Calculated properties

formula; case; method; remark; infrared intensity I⊥ (per cell, field perpendicular to the surface plane) [km/mol]
(101)-oriented alpha-cristobalite SiO2 with 4.9 Q3 Si-OH surface sites per nm²; "band of the Si-O stretch of O bonded to Hf and Si (mixed with the Hf-O stretch of O bonded to Hf and Si; one mode per cell) at the reacting site after the step O-SiMe3* + HfCl4 → O-HfCl3* + SiMe3Cl (earlier: SiMe3(NMe2) binds at O-H and loses NMe2 as HNMe2), 1.6 nm² cell"; PBEsol; "not checked against measurements; the product may have lower forms"; 370